DFT results

ordered Hg0.2Cd0.8Se [R3m]
functional: PBEsol
stiffness matrix element C44: 13.10 GPa
Poisson's ratio ν_H in the Hill approximation: 0.367
polycrystalline longitudinal sound velocity: 3.425 km/s
S-wave velocity of the polycrystalline material: 1.568 km/s
θ_D from elastic constants: 172.7 K

Ga2AgNi2 [P-3m1], lattice fixed to that of Pt2AgGa2
functional: PET-OMat-S (machine-learned potential)
lowest ω_opt(Γ) (< 0 if imaginary): 80.49 cm-1

CoTa5 [Cmmm]
functional: MACE-MPA-0 (machine-learned potential)
remark: without LO-TO splitting
highest optical phonon frequency at Γ: 155 cm-1

Al5Rh4Ta [P4/mmm], lattice fixed to that of TaNi4Al5
functional: HISS+SOC
calculated bandgap: 0.00 eV